compound & space group & method & remark & result \\
\hline
YRhTe & Pnma & DFT-r2SCAN & - & magnetic moment 0.00 μB per atom \\
BeMnF4 & I-42m & r2SCAN+U & - & cell volume per atom 10.4 Å³ per atom \\
Ba2ScTaS6 & P-3m1 & r2SCAN+rVV10 & - & magnetic moment 0.00 μB per atom \\
CsSbSe2 & C2/c & r2SCAN+rVV10 & the crystal is unstable & reaction energy ΔE_rxn for decomposition releasing Se(s) 0.54 eV per Se atom \\